formula, space group, system, functional, result
1T-SnSeS, -, Al substituting for Sn, r2SCAN+rVV10 with HSE06 band edges, (-1/0) CTL above the VBM 0.68 eV; (-1/0) CTL below the CBM 0.94 eV
RbCu2VS4, Ama2, "Mg substituting for Cu, site 4a at 0 0 0.26", r2SCAN with HSE06 band edges, (0/+1) CTL above the VBM 1.03 eV; (0/+1) CTL below the CBM 1.12 eV